First-principles data

Crystal  Case  Functional  Peak restoring force on C [eV/Å]  Displacement of C along the outward surface normal at the maximum restoring force [angstrom]  Polar angle of the outgoing velocity as the C comes free [°]  Parallel kinetic energy E_∥ of C on clearing the surface [eV]  E_kin of the slab at the instant the ejected C clears the surface [eV]  Maximum atomic displacement in the slab as the C atom clears the surface [angstrom]
bare 4H-SiC(11-20)  recoil ejection of C from the surface, kick along the outward normal to the C atom, which has 4 C-Si bonds to the surface and lies 1.56 Å below the highest atom, 1.07 nm² cell at 0 K, one trajectory after a recoil of 17.77 eV  r2SCAN molecular dynamics  11.43  0.71  64  2.68  1.13  1.01